Calculated properties

Within WC, SrPbHfTiO₆ (I4̄) (remark: doubtful: it includes the strain energy of another functional's geometry) is found to have an energy of mixing from Sr2HfTiO6 and Pb2HfTiO6 in the I4/m structure of -0.837 meV/atom.